| Crystal | Case | Theory | Result |
|---|---|---|---|
| 4H-carborundum | pair made of an As dopant on a Si site and a Ti dopant on a Si site, 4H polytype, charge 0, spin 1/2, on the hexagonal site of Si and the quasi-cubic site of Si, about Cs symmetry, nucleus: Si with 4 C at 1.84 to 1.91 Å, 3.0 Å from the atom with the most spin | HSE06 | net unpaired spin inside the atomic Voronoi polyhedron 0.010 electrons; s contribution to the site's PAW-sphere spin magnetisation 0.005 electrons; p-projected spin magnetization within the atom's PAW sphere 0.003 electrons; N_d↑ − N_d↓ in the atom's PAW sphere 0.002 electrons |
| monoclinic hafnium(IV) oxide | pair made of a Si dopant on a Hf site and a Zr dopant on a Hf site, charge -1, spin 1/2, about C1 symmetry, nucleus: Hf with 7 O at 2.03 to 2.24 Å, 3.46 Å from the atom with the most spin | r²SCAN on HSE06 geometries | net unpaired spin inside the atomic Voronoi polyhedron 0.010 electrons |